Calculated properties

crystal & case & theory & remark & result \\
\hline
pristine cobalt (0001) substrate & Mo atom (in Cl2Mo; bonded to 2 Cl, and to 4 Co of the surface) of the adsorbed product of the step MoCl3* → MoCl2* + Cl* (earlier: MoCl5 dissociates at its bond to Cl, then the fragment gives Cl to the face), coverage 1.19 per nm² & r2SCAN ΔSCF on r2SCAN+rVV10 geometries & not checked against measurements; the product may have lower forms; about the mean of a spin-split line; less sure for a transition metal in a compound & initial-state part of the Mo 3d5/2 shift (relative to Mo bonded to 6 C in gaseous hexacarbonylmolybdenum, after adding the adsorbate-free surface's work function) 1.60 eV \\
monoclinic HfO2(001) hydroxylated to 7.6 bridged OH groups/nm² & Mo atom (bonded to 2 O and 2 Cl, and to O of the surface) of intact adsorbed MoO2Cl2, coverage 0.95 per nm² & r2SCAN ΔSCF on r2SCAN+rVV10 geometries & not checked against measurements; less sure for a transition metal in a compound & initial-state contribution to the Mo 3d5/2 core-level shift relative to Mo bonded to 2 O and 2 Cl in gas-phase MoO2Cl2 0.04 eV \\